Computed values

We ran Stillinger-Weber (force field) on ordered Cd<sub>0.2</sub>Zn<sub>0.8</sub>S<sub>0.8</sub>Te<sub>0.2</sub> (R3m, #160) (-1% biaxial strain in the (0001) plane) and found that its strain energy E<sub>s</sub> is 2.775 meV/atom and its direction-averaged in-plane stress σ<sub>ip</sub> (positive for tension) is -1.995 GPa.
We ran GGA-PBE on shandite (Ni<sub>3</sub>Pb<sub>2</sub>S<sub>2</sub>) (-1.5% biaxial strain in the (0001) plane) and found that its strain energy E<sub>s</sub> is 2.656 meV/atom and its direction-averaged in-plane stress σ<sub>ip</sub> (positive for tension) is -1.452 GPa.
When MgZn<sub>5</sub>O<sub>6</sub> (P3m1, #156) (+3% uniaxial strain along [1-100], other dimensions held) is calculated with rigid-ion Morse (force field), the strain energy E<sub>s</sub> is 6.564 meV/atom and the uniaxial stress (tension positive) is 5.909 GPa.
When BaSnO<sub>3</sub> (Imma, #74) (+1.6% uniaxial strain along [001]) is calculated with PBE+rVV10L, the strain energy E<sub>s</sub> is 2.207 meV/atom and the uniaxial stress (tension positive) is 3.264 GPa.
When MgZnO2 (P3m1) (+1% biaxial strain in the (0001) plane) is calculated with rigid-ion Morse (force field), the strain energy E<sub>s</sub> is 1.022 meV/atom and the direction-averaged in-plane stress σ<sub>ip</sub> (positive for tension) is 1.340 GPa.
When ordered Ga<sub>0.5</sub>Al<sub>0.5</sub>P (P-4m2, #115) (+1.6% uniaxial strain along [100], other dimensions held) is calculated with GFN1-xTB (tight binding), the strain energy E<sub>s</sub> is 2.182 meV/atom and the uniaxial stress (tension positive) is 1.963 GPa.
We ran SevenNet-l3i5 (machine-learned potential) on PdNi<sub>5</sub>Al<sub>6</sub> (C2/m, #12) (+1.5% biaxial strain in the (010) plane) and found that its strain energy E<sub>s</sub> is 1.507 meV/atom and its direction-averaged in-plane stress σ<sub>ip</sub> (positive for tension) is 1.374 GPa.
We ran rev-vdW-DF2 on HfZr<sub>2</sub>S<sub>6</sub> (P-3m1, #164) (-3% biaxial strain in the (0001) plane) and found that its strain energy E<sub>s</sub> is 19.09 meV/atom and its direction-averaged in-plane stress σ<sub>ip</sub> (positive for tension) is -3.781 GPa.
When a freestanding sheet of ZrTe<sub>5</sub> (+2.25% biaxial strain in its plane) is calculated with MACE-MPA-0 (machine-learned potential), the strain energy E<sub>s</sub> is 10.42 meV/atom and the mean in-plane stress (σ<sub>xx</sub> + σ<sub>yy</sub>)/2 (negative in compression) is 1.508 N/m.
When ordered Si<sub>0.5</sub>Ge<sub>0.5</sub> (P3m1, #156) (+3% biaxial strain in the (11-20) plane) is calculated with MACE-MPA-0 (machine-learned potential), the strain energy E<sub>s</sub> is 18.64 meV/atom and the direction-averaged in-plane stress σ<sub>ip</sub> (positive for tension) is 4.354 GPa.
When CdZnNbVO<sub>7</sub> (P1, #1) (-3% biaxial strain in the (001) plane) is calculated with CHGNet 0.3.0 (machine-learned potential), the strain energy E<sub>s</sub> is 8.983 meV/atom and the direction-averaged in-plane stress σ<sub>ip</sub> (positive for tension) is -3.159 GPa.
We ran r²SCAN on RbCa<sub>4</sub>AsO<sub>3</sub> (P-6m2, #187) (-1.6% uniaxial strain along [0001]) and found that its strain energy E<sub>s</sub> is 1.053 meV/atom and its uniaxial stress (tension positive) is -0.841 GPa.
When hexagonal La<sub>2</sub>O<sub>3</sub> (P-3m1, #164) (+2% biaxial strain in the (0001) plane) is calculated with PET-OMat-S (machine-learned potential), the strain energy E<sub>s</sub> is 8.275 meV/atom and the direction-averaged in-plane stress σ<sub>ip</sub> (positive for tension) is 3.906 GPa.
We ran MACE-MPA-0+D3(BJ) (machine-learned potential) on Cd<sub>3</sub>Se<sub>2</sub>Te (P3m1, #156) (+1% biaxial strain in the (0001) plane) and found that its strain energy E<sub>s</sub> is 1.369 meV/atom and its direction-averaged in-plane stress σ<sub>ip</sub> (positive for tension) is 0.703 GPa.
We ran PET-MAD-S 1.6 (machine-learned potential) on Ag<sub>2</sub>InSn (P4/mmm, #123) (+2% biaxial strain in the (001) plane) and found that its strain energy E<sub>s</sub> is 4.690 meV/atom and its direction-averaged in-plane stress σ<sub>ip</sub> (positive for tension) is 1.657 GPa.
We ran LDA on MoGeSi (I4mm, #107) (+3% biaxial strain in the (001) plane, other dimensions held) and found that its strain energy E<sub>s</sub> is 35.80 meV/atom and its direction-averaged in-plane stress σ<sub>ip</sub> (positive for tension) is 12.97 GPa.